Computed values

At the GGA-PBE level, Be12V (space group I4/mmm) shows an electronic DOS in a window of about ±0.4 eV centered on the Fermi energy of 0.226 states/eV per atom, a spin polarisation near the Fermi level of 0.19 % and a maximum site-projected spin moment of 0.408 μB.
At the GGA-PBEsol level, ordered Sc0.5Ga0.5N (space group R-3m) shows a calculated minimum vertical band gap of 2.848 eV.
According to DFT-LDA, Al2NP (space group P3m1) (remark: doubtful: it includes the strain energy of another functional's geometry) has a formation energy per atom of -0.71 eV/atom.
At the GGA-PBEsol level, B3PAsSb (space group P3m1) shows a bulk modulus B of 133 GPa.